r²SCAN predicts that Zr2Zn2Al (P4/mbm) has an electronic DOS at the Fermi energy of 0.56 per eV per atom.
r²SCAN predicts that SnNb3Se6 (P6322) has an electronic DOS at the Fermi energy of 0.35 per eV per atom.